DFT results

Within RPA@r²SCAN, TiNbMo4 (F-43m) is found to have an E<sub>form</sub> of 0.05 eV/atom.